With LAK on r2SCAN geometries, we obtain for an O atom (neighbours Ga at 1.86 Å (which has 4 O), Ga at 2.10 Å (4 O), In at 2.16 Å (6 O), In at 2.23 Å (6 O); 2.35 Å from the defect) at interstitial H (charge -1; as H on metal; nearest metals Ga at 1.7 Å, Ga at 1.8 Å, Ga at 2.5 Å, In at 2.8 Å and Ga at 3.2 Å) in non-crystalline InGaZnO4 formed by cooling at 270 kelvin per picosecond (remark: such values missed their lab check; a learned potential made the glass; usually not the lowest form at this charge; includes a lasting rearrangement of the glass) a ¹⁷O quadrupolar coupling constant C_Q of 1.61 MHz and a η (EFG) of 0.86.